Calculated properties

* TaIr2 (Pnma): GGA-PBEsol formation energy -0.6 eV per atom